DFT results

GeHg2Te4 in I-4, No. 82
functional: DFT (r2SCAN)
formation energy: -0.1 eV/atom

Ti2GeC MAX phase in P63/mmc
functional: DFT (r2SCAN)
formation energy: -0.9 eV/atom

CeCdN2 in P3m1
functional: DFT (r2SCAN)
formation energy: -0.8 eV/atom

MoO12Se3Y2 in P-1, No. 2
functional: DFT (r2SCAN)
formation energy: -2.1 eV/atom

Cu2InZn in Pnma, No. 62
functional: DFT (r2SCAN)
formation energy: 0.0 eV/atom

Na2NiO2 in Immm, No. 71
functional: r²SCAN+rVV10
formation energy: -1.4 eV/atom

zinc indium selenide (ZnIn2Se4) in R3m, No. 160
functional: r²SCAN+rVV10
formation energy: -0.7 eV/atom

Cd5LiPt2 in R-3m, No. 166
functional: DFT (r2SCAN)
formation energy: -0.3 eV/atom

Mg2NaPd2Pt in P-3m1, No. 164
functional: DFT (r2SCAN)
formation energy: -0.5 eV/atom

BeBr5Cs2In in I4/mcm, No. 140
functional: r²SCAN+rVV10
formation energy: -1.5 eV/atom

CaPb2I6 in P-31m
functional: r²SCAN+rVV10
formation energy: -1.1 eV/atom

F4InNbO in C2, No. 5
functional: r²SCAN+rVV10
formation energy: -2.9 eV/atom

ClRb4 in R-3m, No. 166
functional: rev-vdW-DF2
formation energy: -0.8 eV/atom

CaSc2O4 in Fd-3m
functional: DFT (r2SCAN)
formation energy: -3.7 eV/atom

AsB3Se6 in P31m, No. 157
functional: DFT (r2SCAN)
formation energy: -0.1 eV/atom

Ba3IrPt3Sr in P63/mmc, No. 194
functional: r²SCAN+rVV10
formation energy: -0.7 eV/atom